- Sc11Tl2B20 (space group P-6m2, no. 187): PBEsol resistivity at 300 K of a square wire 8 nm wide 17.6 μΩ cm
- Zr3Co4Si4 (space group Immm, no. 71): PBEsol resistivity at 300 K of a square wire 8 nm wide 35.7 μΩ cm